[r²SCAN-D4//PBE0-D3(BJ)] gas-phase reaction AlH2(nPr) → AlH3 + propene (remark: not checked against measurements): reaction enthalpy at 298 K = 114.9 kJ/mol
[PBE0-D3(BJ)//ωB97X-D3(BJ)] vapor-phase oxidative addition (OA) step RhCl(PF3) + SiH4 → RhH(SiH3)Cl(PF3) (remark: the same calculation in ωB97M-V missed its lab check on activation energies): transition-state enthalpy at 298 K (relative to the separated reactants, triplet path, step 2 of 2) = 35.1 kJ/mol
[RPA@PBEsol//r²SCAN+rVV10] AlMe2Cl adsorbed on hydroxylated monoclinic HfO2(-111), with 2.3 terminal OH and 2.3 bridging OH per nm², associative (non-dissociative) adsorption at 0.76 nm⁻² (remark: not checked against measurements; counts from the monomer, though the vapour can be largely dimers): adsorption energy (negative if bound) = -2.19 eV
[r²SCAN-D4//ωB97X-D3(BJ)] gas-phase Mo(C2H4)⁺ production via e⁻ + Mo(C2H4)(CO) → Mo(C2H4)⁺ + CO + 2e⁻ (remark: not checked against measurements; a ground state's spin is unsure): thermochemical threshold energy at 0 K = 8.14 eV
[harmonic transition-state theory on optB88-vdW//rev-vdW-DF2] RuH(ad) + H(ad) → Ru(ad) + H2(ad) on Ru(0001) (remark: the same calculation in rev-vdW-DF2 missed its lab check on barriers): log10 of the forward rate constant in s⁻¹ (200 °C, per site at unit coverages) = 8.0, log10 of the forward rate constant in s⁻¹ (300 °C, per site at unit coverages) = 9.1, log10 of the forward rate constant in s⁻¹ (400 °C, per site at unit coverages) = 9.9, log10 of the backward rate constant in s⁻¹ (300 °C, per site at unit coverages) = 12.5
[r²SCAN+rVV10] single HF molecule on a pristine freestanding hexagonal SiO2 bilayer, at the top of the permeation barrier: harmonic wavenumber of the guest with the sheet held still (highest mode) = 3733 cm-1, harmonic wavenumber of the guest with the sheet held still (2nd highest mode) = 632 cm-1, harmonic wavenumber of the guest with the sheet held still (3rd highest mode) = 575 cm-1, harmonic wavenumber of the guest with the sheet held still (4th highest mode) = 254 cm-1, harmonic wavenumber of the guest with the sheet held still (5th highest mode) = 192 cm-1
[HSE06 ΔSCF] layer of SiO2 on top of Si3N4, Si atom (bonded to 4 N at 1.74 to 1.80 Å; 6.8 Å into the amorphous Si3N4 from the interface) in a stack (remark: atoms' shifts narrowly missed their lab check; one small model of the interface; the frozen core made Si's shifts 12% too large in test molecules): core-level Si 2p binding-energy shift (relative to the mean line inside the amorphous Si3N4) = 0.34 eV
[rev-vdW-DF2] reaction RhO(hfac)* → Rh(hfac)* + O* on Rh(111), hfac: hexafluoroacetylacetonate (remark: this method puts whole depositions too far uphill): reaction energy (each species adsorbed separately) = 0.21 eV